- In4AlAs5 (Imm2): r2SCAN minimum optical phonon frequency ω_min at the Γ point (imaginary modes negative) 47.49 cm⁻¹
- monoclinic Mg₃S₂Se₄Zn₃ (No. 8), uniaxially strained by +2% along [010], zero transverse strain: r2SCAN E_strain 2.680 meV/atom, tension-positive uniaxial stress 1.810 GPa
- HfNH (F-43m): r2SCAN (remark: without LO-TO splitting) highest Γ-point phonon frequency 1192 cm⁻¹
- tetragonal Sc₂Si₂Zn (No. 127): PBEsol volume per atom 16.7 A^3/atom
- CdMg2S2O (Cm): MACE-MPA-0 (machine-learned potential) Voigt–Reuss–Hill shear modulus 19.73 GPa, Young's modulus (Voigt–Reuss–Hill average) 53.28 GPa, max. Γ phonon freq. (computed cell) 434.0 cm⁻¹, energy relative to the composition-weighted average of CdMg₂O₃ and CdMg₂S₃ in their P3m1 forms 70.06 meV/atom, Voigt-Reuss-Hill Poisson ratio ν_VRH 0.350, speed of sound (longitudinal, polycrystalline) 5.063 km/s
- Ti2MnB6 (R-3m): PBEsol elastic modulus C13 107.6 GPa, elastic modulus C33 391.7 GPa, elastic modulus C44 201.7 GPa, largest single-site spin moment (m_max) 1.999 Bohr magnetons, Voigt-Reuss-Hill Poisson ratio ν_VRH 0.161, speed of sound (longitudinal, polycrystalline) 10.43 km/s
- cubic Ba₂HfO₆Sc (No. 225): PBEsol K0 146 GPa
- aluminium antimonide, applied [110]–[001] shear of +2.25%: LDA E_strain 1.728 meV/atom, τ_shear 0.858 GPa
- rhombohedral AsGa₅PSb₃ (No. 160), (10-10) in-plane biaxial strain of +0.8%: r2SCAN+D3(BJ)-ATM+SOC (remark: doubtful: so small a gap may close between the k-points) calculated band gap 0.02 eV
- Mg2CdZn3O6 (P3m1), +1.6% biaxial strain in the (10-10) plane, other dimensions held: PBEsol minimum optical phonon frequency ω_min at the Γ point (imaginary modes negative) 54.68 cm⁻¹
- cubic CuNiTe (No. 216): LDA (remark: without LO-TO splitting) highest Γ-point phonon frequency 233 cm⁻¹
- hexagonal Co₆GaGe₄Zn (No. 191): PBEsol net magnetic moment μ 0.08 μ_B/atom
- SrCaSb2O4Cl2 (Amm2): HSE06 (remark: without LO-TO splitting) highest Γ-point phonon frequency 623 cm⁻¹
- InCdVBr6 (P312): r2SCAN E_f -1.13 eV per atom
- tetragonal Al₂PtSiSr (No. 107): optB88-vdW E_f -0.84 eV per atom
- rock-salt indium monoarsenide (No. 225), under uniaxial strain of -4.5% in the [110] direction: optB88-vdW (remark: doubtful) E_strain 10.08 meV/atom